First-principles data

[r2SCAN meta-GGA] LaNi9Ge4 [I4/mcm, #140]: color coordinate L* = 77, a* = 1, CIELAB b* = 7, CIELAB chroma C* = 8
[r²SCAN+rVV10] C15H9F5N2O [P-1, #2]: C 2p orbital occupancy per atom = 2.5, barycentre of the filled part of the C 2p band referenced to the valence band edge E_v = -5.52 eV, H 1s orbital occupancy per atom = 0.7, barycentre of the filled part of the H 1s band referenced to the valence band edge E_v = -5.87 eV, O 2p orbital occupancy per atom = 4.1, barycentre of the filled part of the O 2p band referenced to the valence band edge E_v = -4.76 eV
[r²SCAN+rVV10] Er6MnTe2 [P-62m, #189]: net moment of the non-4f electrons = 0.92 μB per formula unit, magnetic polarization J with 4f moments omitted = 0.046 T, spin polarization P at E_F (%, excl. 4f moments) = 18
[r²SCAN+U] guyanaite (CrO(OH)) [Pmn21, #31]: magnitude of C_Q(H) = 0.125 MHz, highest nuclear quadrupole resonance frequency of hydrogen = 0.097 MHz
[r2SCAN meta-GGA] BaMgRhAl2 [P4/mmm, #123]: ε″ (interband, 3 eV) = 18, ε″ (interband, 5 eV) = 5.8
[r2SCAN meta-GGA] La5Al2Ge2 [Cmce, #64]: ⟨V_Bader⟩(La) = 26.3 Å³, ⟨V_Bader⟩(Al) = 34.1 Å³, ⟨V_Bader⟩(Ge) = 36.5 Å³
[r2SCAN meta-GGA] NaPb2IrO6 [R3, #146]: net magnetization = 0.00 μB per atom
[r²SCAN shifted to the HSE06 gap + spin-orbit coupling] ReO3-type UO3: RI (long-wavelength limit) = 2.18, electronic contribution to the dielectric constant = 4.74, index of refraction n for 589 nm light = 2.28, direct-transition absorption onset at α = 1 × 10⁴ cm⁻¹ = 3.46 eV, theoretical absorption onset relative to the band gap = 1.06 eV, direct-transition absorption onset at α = 10 × 10⁴ cm⁻¹ = 3.76 eV
[r2SCAN meta-GGA] Ni2CuIn [I4/mmm, #139]: EFG V_zz (Ni) = 1.91 ×10²¹ V/m², electric field gradient asymmetry η at the nickel nucleus = 0.00, magnitude of C_Q(Ni) = 7.47 MHz, highest nuclear quadrupole resonance frequency of nickel = 3.74 MHz, EFG V_zz (Cu) = -1.75 ×10²¹ V/m², electric field gradient asymmetry η at the copper nucleus = 0.00
[r2SCAN meta-GGA] MgZrPtGa [F-43m, #216]: abs. cross section per particle volume (small sphere in water, 400–700 nm) = 14 μm²/μm³, abs. cross section per particle volume (small sphere in water, 700–1350 nm) = 5.7 μm²/μm³
[r2SCAN meta-GGA] Na2Ba6Nb2O9(PO4)2 [P-3m1]: electron effective mass in the ab plane = 1.5 m₀
[r²SCAN+U] K3MoO4 [Pmn21, #31]: valence-band effective DOS at 300 K = 7.7e+20 per cm³, separation of the two highest valence bands in the VBM spin channel = 0.00 eV